compound & case & method & remark & result \\
\hline
hydroxylated monoclinic ZrO2(-111) (4.5 bridging OH per nm²) with adsorbed N2O & molecular adsorption, coverage 0.75 nm⁻² & r²SCAN+rVV10 & - & shortest bond from adsorbate O to surface Zr 2.60 Å; largest change in N-O bond length on adsorption 0.010 Å; largest N-N bond length change upon adsorption -0.007 Å \\
H2O on clean ZrN(100) & molecular adsorption, coverage 0.73 nm⁻² & RPBE & the program warned about an electronic state & shortest bond from adsorbate O to surface Zr 2.55 Å \\